DFT results

Compound, Space group, System, lab value, Method, Remark, Result
TaAl2, P6222, at 4 GPa, -, PBEsol, -, DOS within ~0.2 eV of EF 0.679 states/eV per atom
ZrAlC2, P4/mmm, -, -, PBE, -, DOS within ~0.2 eV of EF 0.614 states/eV per atom; mean Fermi speed 4.439 10⁵ m/s; isotropic shear modulus μ (Hill approximation) 100.3 GPa; E_Hill 255.5 GPa; elastic stiffness c11 343.1 GPa; elastic stiffness c12 123.5 GPa
MgCdCu2O4, Pm, +2.4% shear strain between [010] and [100], -, PBE, -, DOS within ~0.2 eV of EF 0.602 states/eV per atom; degree of spin polarisation around EF -18.29 %; maximum local spin moment 0.508 μ_B
N3Nb2Ta, "P-6m2, #187", uniaxial [11-20] strain of +2%, -, PBEsol, -, DOS within ~0.2 eV of EF 0.088 states/eV per atom; strain energy 6.546 meV/atom; uniaxial stress (tension positive) 10.05 GPa
HfTaC, P3m1, on the lattice of TiTaC, -, PBEsol, -, DOS within ~0.2 eV of EF 0.801 states/eV per atom; mean Fermi speed 3.343 10⁵ m/s
Fe, Fm-3m, -, "Fe (bcc, Im-3m): shear modulus = 81.6 GPa; Fe (α, Im-3m): Young's modulus = 210 GPa (293 K)", PBEsol, -, DOS within ~0.2 eV of EF 1.636 states/eV per atom; mean Fermi speed 3.779 10⁵ m/s; degree of spin polarisation around EF -8.25 %; isotropic shear modulus μ (Hill approximation) 188.6 GPa; E_Hill 467.8 GPa; elastic stiffness c11 454.3 GPa
Hf3TiN4, Pmm2, "-2.25% uniaxial strain along [001], other dimensions held", -, vdW-DF, doubtful, DOS within ~0.2 eV of EF 0.291 states/eV per atom
Al6TaTi, "Cmmm, #65", biaxially strained by -1% in the (001) plane, -, PBE, -, DOS within ~0.2 eV of EF 0.290 states/eV per atom
HfTaSi4, F222, -, -, PBEsol, -, DOS within ~0.2 eV of EF 0.229 states/eV per atom
C2SiTa, "P63mc, #186", -, -, r2SCAN, -, DOS within ~0.2 eV of EF 0.311 states/eV per atom
KLaO6Ru2, "P4/mmm, #123", -, -, PBE, -, DOS within ~0.2 eV of EF 0.700 states/eV per atom; degree of spin polarisation around EF 11.79 %; maximum local spin moment 0.326 μ_B
MgW, "Cmmm, #65", "biaxially strained by +1.5% in the (001) plane, cell otherwise fixed", -, SCAN, -, DOS within ~0.2 eV of EF 0.524 states/eV per atom; mean Fermi speed 5.157 10⁵ m/s; strain energy 9.932 meV/atom; ⟨σ∥⟩ (tension positive) 6.286 GPa
Ag4AsF, "R-3m, #166", external pressure of 10 GPa, -, r2SCAN, -, DOS within ~0.2 eV of EF 0.143 states/eV per atom
fluorite-type lanthanum dihydride, "Fm-3m, #225", -, -, PBE, -, DOS within ~0.2 eV of EF 0.327 states/eV per atom; mean Fermi speed 4.978 10⁵ m/s; isotropic shear modulus μ (Hill approximation) 33.61 GPa; E_Hill 85.52 GPa; elastic stiffness c11 89.52 GPa; elastic stiffness c12 49.13 GPa
WC-type NbN, P-6m2, -, -, PBEsol, -, DOS within ~0.2 eV of EF 0.119 states/eV per atom; total energy with respect to the NaCl-type structure -167.0 meV/atom
As2BaPd2, "C2/m, #12", -, -, PBE, -, DOS within ~0.2 eV of EF 0.478 states/eV per atom